Simulation summary

| Formula | Space group | System | Method | Remark | Result |
|---|---|---|---|---|---|
| WMoSe4 | Pmma | sheet, 1 layer | PBE+D3(BJ) | - | formation enthalpy -0.51 eV per atom |
| MgZnO2 | Cm | (010) surface, 6.5 Å film | DFT (PBE) | doubtful: it includes the strain energy of another functional's geometry | specific surface energy 1.15 J/m² |
| NaBaCeAsO6 | F-43m | neutral Na vacancy, 40-atom cell, from the pure elements | SevenNet-l3i5 (machine-learned potential) | - | formation energy 3.16 eV |
| C | Fd-3m | (110) surface, 3.8 Å film, hydrogen-capped | PBE+D3(BJ) | - | electron affinity 1.11 eV |